Calculated properties

potassium lithium zinc oxide (KLiZnO2) (space group No. 12); HSE06+D3; net spin moment 0.00 μB/atom
K-Li-Pd compound K2Li6Pd (space group No. 166); r²SCAN; net spin moment 0.00 μB/atom
Cu3PSe2S2 (space group No. 31); r2SCAN+rVV10; net spin moment 0.00 μB/atom
uranium tungsten oxide (UWO6) (space group No. 148); r²SCAN; net spin moment 0.00 μB/atom
Th3AsO5 (space group No. 12); r2SCAN+rVV10; net spin moment 0.00 μB/atom
CsPt2Ge2 (space group I4/mmm); PBE; net spin moment 0.00 μB/atom
AlHO (space group No. 139); r²SCAN; net spin moment 0.00 μB/atom
Hf-Be compound HfBe (space group No. 63); r²SCAN (remark: the magnetic order is undecided); net spin moment 0.15 μB/atom
Ba2Ce4Rh11 (space group P-3m1); PBE; net spin moment 0.00 μB/atom
vanadium molybdenum oxide (V2Mo2O11) (space group No. 2); r2SCAN+rVV10; net spin moment 0.00 μB/atom
calcium rhodium silicide (CaRhSi3) (space group No. 107); r²SCAN; net spin moment 0.00 μB/atom
tin sulfide (SnS2) (space group No. 137); HSE06+D3; net spin moment 0.00 μB/atom